Computed values

At the transition-state theory on HSE06-D3(BJ)//r²SCAN+rVV10 level, SiH3Cl adsorbed on amorphous SiO2 with 4.1 OH per nm² (1.45 nm² cell, gas at 10 Pa) (remark: not checked against measurements; one patch of a glass that a learned potential made; the slab has a lower form) shows a log10 of the equilibrium fractional coverage by the intact molecule at 250 °C, ignoring reactions of -5.7.